Simulation summary

compound & space group & case & theory & work function [eV] & expt. \\
\hline
rock-salt TiN (0 0 1) surface & Fm3̄m & 8.5 Å thin film & AM05 & 2.68 & TiN (Fm-3m): work function 3.74 eV (approximate value) \\